Simulation summary

According to r2SCAN+rVV10, C₁₂H₁₂NO₂P (space group P2₁, no. 4) has a C11 of 43.4 GPa, a C12 of 1.9 GPa, a C13 of -1.5 GPa, a C22 of 27.3 GPa, a C23 of 4.5 GPa and a C33 of 27.0 GPa.
At the DFT (r2SCAN) level, BaPt(AsO4)2 (space group P-3) shows a C11 of 114 GPa, a C12 of 36.3 GPa, a C13 of 38.6 GPa, a C33 of 72.6 GPa, a C44 of 43.9 GPa and a C14 of 7.5 GPa.
According to DFT (r2SCAN), Cs₂SiF₆ (cesium hexafluorosilicate) (space group Fm-3m, no. 225) has a C11 of 29.0 GPa, a C12 of 15.3 GPa and a C44 of 7.3 GPa.
According to DFT (r2SCAN), La₄NiIr₂ (space group C2/m, no. 12) has a C46 of 0.9 GPa.
At the DFT (r2SCAN) level, SrHf₁₅O₃₁ (space group P1, no. 1) shows a C11 of 295 GPa, a C12 of 138 GPa, a C13 of 160 GPa, a C22 of 260 GPa, a C23 of 155 GPa and a C33 of 360 GPa.
According to DFT (r2SCAN), Mg₂MnSc₂S₆ (space group C2/m, no. 12) has a C11 of 142 GPa, a C12 of 36.0 GPa, a C13 of 40.7 GPa, a C22 of 117 GPa, a C23 of 33.4 GPa and a C33 of 127 GPa.
According to DFT (r2SCAN), Ba₂Sr₅B₄S₁₃ (space group C2/c, no. 15) has a C46 of 0.0 GPa.
At the DFT (r2SCAN) level, LaZr2Cu (space group P4mm) shows a C11 of 124 GPa, a C12 of 29.9 GPa, a C13 of 55.7 GPa, a C33 of 102 GPa, a C44 of 34.1 GPa and a C66 of 34.8 GPa.